DFT results

Formula & Symmetry & System & Functional & Result \\
\hline
LaGa2Ge2 & I4/mmm & - & DFT (PBE) & formation energy -0.35 eV per atom \\
AuFeF$_{4}$ & Pmna & - & r2SCAN with spin-orbit coupling in second variation & orbital moment of the most magnetic atom in r2SCAN 0.015 μB \\
FeBi$_{2}$LiS$_{5}$ & C2/m & - & r2SCAN meta-GGA & magnetic moment 0.00 μB per atom \\
Nb2CuGa3 & P63/mmc & - & r2SCAN meta-GGA & volume 14.8 Å³ per atom \\
LuOCl & Pmmn & - & rev-vdW-DF2 & magnetic moment 0.00 μB per atom \\
K$_{3}$Fe$_{2}$O$_{7}$P & Cm & - & DFT (PBE) & largest atomic moment 3.17 μB; magnetisation 0.00 T; lead of parallel spins over the best other order -651 meV per magnetic atom \\
Fe1 O2 Tl1 & I$\bar{4}$2d, #122 & - & HSE06 hybrid DFT & calculated band gap 3.22 eV \\
Nb$_{2}$Be$_{3}$S$_{6}$ & Pm & - & a learned potential, on a structure that the potential relaxed and DFT didn't & volume by a learned potential, on a structure that it relaxed and DFT didn't 15.92 Å³ per atom; formation energy by a learned potential, on a structure that it relaxed and DFT didn't -1.182 eV per atom; energy above rivals by a learned potential, on a structure that it relaxed and DFT didn't 125 meV per atom \\
Bi2Ge2TeSe2S2 & P-3m1 & - & r2SCAN+D4 & magnetic moment 0.00 μB per atom \\
Ba$_{2}$BO$_{6}$N & Pmm2 & - & r2SCAN meta-GGA & volume 13.3 Å³ per atom \\
In$_{3}$Tm & Pm-3m & - & r2SCAN meta-GGA & density 8.90 g/cm³; energy above competing phases -81 meV/atom; states at Fermi level 0.46 per eV per atom \\
RbYTe2 & R-3m & - & HSE06 hybrid DFT & formation energy -1.61 eV per atom \\
TlPtK & Pnma & - & r2SCAN meta-GGA & density 9.30 g/cm³; cohesive energy 3.12 eV/atom; states at Fermi level 0.292 per eV per atom \\
CuAgB$_{2}$S$_{4}$ & I-4 & - & HSEsol & magnetic moment 0.00 μB per atom \\
tetratin triphosphide (Sn$_{4}$P$_{3}$) & R-3m & - & DFT (PBE) & calculated band gap 0.00 eV \\
TbNiPtGe & P21/c & no spin & DFT (PBE) & bulk modulus 123 GPa \\